[r²SCAN] orthorhombic O10Pb2Ta3Tl [No. 63]: electrons' least distance to the next band, among the states near their edge = 0.00 eV, holes' least distance to the next band, among the states near their edge = 0.78 eV, distance from the electrons' edge to the other spin's = 0.00 eV, distance from the holes' edge to the other spin's = 0.00 eV
[r²SCAN+rVV10] tetragonal Bi6O4S5 [No. 139]: electrons' least distance to the next band, among the states near their edge = 0.00 eV, holes' least distance to the next band, among the states near their edge = 0.01 eV, mean hole mass within the layers = 0.60 mₑ